First-principles data

aqueous conversion of [Cu(C2H2O2S)(H2O)3] (square pyramidal, doublet, ligand bound by 1 carboxyl O and 1 thiol S) to [Cu(C2H2O2S)(H2O)2] (square planar, doublet, ligand bound by 1 carboxyl O and 1 thiol S), balanced by liquid water; ligand, in any protonation state: thioglycolate; LC-ωPBE-D3(BJ)/SMD//B3LYP-D4 with no outer waters (remark: not checked against measurements); standard Gibbs energy change at 25 °C: -4.7 kJ/mol
aqueous conversion of [Hf(C2H3O2)(OH)(H2O)4]²⁺ (pentagonal bipyramidal, singlet, ligand bound by 2 carboxyl O) to [Hf(C2H3O2)(OH)(H2O)5]²⁺ (dodecahedral, singlet, ligand bound by 2 carboxyl O), balanced by liquid water; ligand, in any protonation state: acetate; ωB97M-V/SMD//B3LYP-D4 with 12 explicit outer waters and a learned potential's vibrations (remark: not checked against measurements; unsure by about 10 kJ/mol); standard Gibbs energy change at 25 °C: 2.0 kJ/mol